- monoclinic Mg(ClO4)2·4H2O in C2/m, monoclinic: r²SCAN+rVV10 Bader partial charge averaged over Mg sites 1.79 e, Bader partial charge averaged over H sites 0.64 e, Bader partial charge averaged over Cl sites 3.38 e, Bader partial charge averaged over O sites -1.14 e
- hexagonal C18 Sr1 in P-62m, hexagonal: r²SCAN+rVV10 Bader partial charge averaged over Sr sites 1.08 e, Bader partial charge averaged over C sites -0.06 e
- tetragonal B2 Ni1 W2 in P4/mbm, tetragonal: DFT-r2SCAN Bader partial charge averaged over W sites 0.96 e, Bader partial charge averaged over Ni sites -0.15 e, Bader partial charge averaged over B sites -0.88 e
- triclinic Au1 O6 Sm3 in P-1, triclinic: DFT-r2SCAN Bader partial charge averaged over Sm sites 2.19 e, Bader partial charge averaged over Au sites 1.10 e, Bader partial charge averaged over O sites -1.28 e
- cubic Co1 Ru1 V1 Zn1 in F-43m, cubic: DFT-r2SCAN Bader partial charge averaged over V sites 1.13 e, Bader partial charge averaged over Co sites -0.37 e, Bader partial charge averaged over Ru sites -0.91 e, Bader partial charge averaged over Zn sites 0.15 e
- triclinic Au1 F2 O6 S2 in P-1, triclinic: r²SCAN+rVV10 Bader partial charge averaged over Au sites 1.16 e, Bader partial charge averaged over S sites 4.06 e, Bader partial charge averaged over O sites -1.31 e, Bader partial charge averaged over F sites -0.72 e
- triclinic Br1 Cl7 Ti3 in P1, triclinic: r²SCAN+U+rVV10 Bader partial charge averaged over Ti sites 1.79 e, Bader partial charge averaged over Br sites -0.62 e, Bader partial charge averaged over Cl sites -0.68 e
- Ca4Ag2In in P63/mmc: DFT-r2SCAN Bader partial charge averaged over Ca sites 1.29 e, Bader partial charge averaged over Ag sites -1.43 e, Bader partial charge averaged over In sites -2.31 e